DFT results

* wurtzite ZnTe (space group P63mc): r2SCAN + spin-orbit coupling Seebeck coefficient α at 900 K without doping -547 μV/K
* PrRhC2 (space group Amm2), electrons: r2SCAN + spin-orbit coupling (remark: The undoped crystal's own electrons and holes change the coefficient by 10 μV/K or more up to 10²¹ per cm³ at 300 K, up to 10²¹ at 600 K and up to 10²¹ at 900 K, and the second set's often at heavier doping and lower temperature too. Those values hang on the overlap, and on giving electrons and holes the same relaxation time. r2SCAN can close a real gap) maximum S²σ/τ at 300 K 0.66 ×10¹⁰ W/(m K² s), maximum S²σ/τ at 600 K 3.1 ×10¹⁰ W/(m K² s), maximum S²σ/τ at 900 K 6.4 ×10¹⁰ W/(m K² s)